Q: What does r2SCAN give for rhombohedral IrAg₅₃Au₆Zn₂₀ (R3m)?
A: The bulk modulus B0 is 109 GPa.

Task: estimate the r2SCAN, harmonic result for cubic IrSi₂ (Fm3̄m).
Answer: lowest zone-center optical phonon frequency from r2SCAN (imaginary modes shown as negative) 267 cm^-1, r2SCAN wavenumber of the highest optical mode at Γ excluding the non-analytical term 307 cm^-1, r2SCAN minimum phonon frequency ω_min over cell-doubling modes (< 0 if imaginary) 55 cm^-1, softest unstable phonon frequency calculated with the r2SCAN functional (negative, or 0 if there is none) 0 cm^-1, r²SCAN maximum phonon frequency ω_max 373 cm^-1 and average phonon frequency (r2SCAN) 236 cm^-1

Q: What does r2SCAN give for the (121̄) surface plane of monoclinic Sr₁₀As₂S₇ (P2₁/c) (remark: perhaps lowered by a distortion)?
A: The surface formation energy is 0.68 J/m2.

Task: estimate the r2SCAN result for the (010) surface of vaterite-type YBO3 (C2/c).
Answer: ionisation energy 6.37 eV

Task: estimate the r2SCAN+rVV10 result for Ba4Sr12LaSbS16 (P-1).
Answer: average volume per atom 29.0 Å³/atom

Task: estimate the HSE06 result for AcAlP2 (Pnma).
Answer: calculated bandgap 0.43 eV

Q: What does r2SCAN give for tetragonal CuAlS₂ (P4̄m2)?
A: The bulk modulus B0 is 90 GPa.
In the lab, CuAlS2 (chalcopyrite, I-42d) shows a bulk modulus of 94 GPa.

Q: What does r2SCAN give for tetragonal Sc₂Ni₂Sn (P4/mbm)?
A: The ρ is 6.44 g cm⁻³, the energy above the lowest-energy combination of other phases is 12 meV atom⁻¹, the cohesion energy is 4.72 eV atom⁻¹ and the electronic density of states at the Fermi level N(EF) is 0.70 per eV per atom.

Task: estimate the r2SCAN result for hexagonal Sm₂₃Mg₄Pt₇ (P6₃mc).
Answer: ΔHf -0.64 eV atom⁻¹

Task: estimate the r2SCAN result for a dilute O solute in Y2ZrN3 (P63/mmc).
Answer: solution energy of O on the N site -7.02 eV, ΔH_sol(O on N site) at saturation -0.45 eV and ΔV per O-for-N substitution -1.6 Å3

Task: estimate the r2SCAN result for Sc2CS (P63/mmc).
Answer: average volume per atom 15.3 Å³/atom

Q: What does r2SCAN give for tetragonal Fe₂Pt₄Si (P4/mmm)?
A: The ΔHf is -0.50 eV atom⁻¹.

Q: What does r2SCAN give for TiSi2O6 (C2/m)?
A: The bulk modulus B0 is 87 GPa.

Q: What does r2SCAN give for rhombohedral MoSi₂P₄ (R3m)?
A: The ΔHf is -0.36 eV atom⁻¹.

Q: What does r2SCAN+rVV10 give for tetragonal ThSn₂O₄ (I4/mmm)?
A: The bulk modulus B0 is 65 GPa.

Q: What does DD-RSH-CAM with spin-orbit coupling give for tetragonal RbBaZrNbO₆ (P4₂/mmc)?
A: The calculated energy by which the lowest direct gap exceeds the band gap with the DD-RSH-CAM functional is 0.00 eV.

Q: What does r2SCAN+rVV10 give for type-II clathrate Ge (Fd3̄m)?
A: The ρ is 4.67 g cm⁻³ and the cohesion energy is 3.99 eV atom⁻¹.
As measured, Ge (cubic, Fd-3m) has a density of 5.33 g/cm³ (298 K). As measured, Ge (diamond structure, Fd-3m) has a cohesive energy of 3.85 eV per atom (single crystal).

Q: What does r2SCAN give for CsCrGeSeS3 (R-3)?
A: The average volume per atom is 28.8 Å³/atom.

Task: estimate the r2SCAN+rVV10 with independent particles and HSE06's gap, at long wavelengths result for triclinic Li₂V₇Si₄S₁₆ (P1) (gap: HSE06, wavelength: 589, thickness: 500).
Answer: index of refraction n(λ → ∞) at the independent-particle level 2.44 and static birefringence Δn (IPA) 0.080

Task: estimate the r2SCAN+U result for triclinic Mo₇Si₁₅BAsO₄₈ (P1).
Answer: calculated bandgap 1.27 eV

Q: What does HSE06, as a correction to r2SCAN+rVV10 give for the (010) surface plane of orthorhombic CrWSiO₈ (C222₁)?
A: The ionisation potential at the HSE06 level is 9.59 eV and the depth of the HSE06 conduction band edge below the vacuum level at the most stable surface is 6.98 eV.

Task: estimate the r2SCAN result for monoclinic CaYAgHgO₄ (P2/m).
Answer: ρ 6.23 g cm⁻³ and cohesion energy 4.81 eV atom⁻¹

Q: What does r2SCAN+rVV10 give for the (100) surface plane of tetragonal ZnIn₂GeP₄ (I4̄2m)?
A: The surface formation energy is 1.02 J/m2.

Task: estimate the r2SCAN+rVV10 result for monoclinic Cu₂ThI₆ (C2/m).
Answer: ρ 5.51 g cm⁻³, energy above the lowest-energy combination of other phases 7 meV atom⁻¹ and cohesion energy 3.42 eV atom⁻¹